Calculated properties

crystal & case & theory & remark & NQCC C_Q for ¹⁷O [MHz] \\
\hline
amorphous InGaZnO4 & O atom (bonded to 1 In, 1 Ga and 1 Zn; 3.92 Å from the defect) at interstitial H (charge -1; as H on metal; nearest metals Ga at 1.6 Å, Zn at 1.8 Å, Ga at 2.9 Å, In at 3.0 Å and Ga at 3.2 Å) & HSE06 on r2SCAN geometries & such values missed their lab check; a learned potential made the glass; usually not the lowest form at this charge & 5.92 \\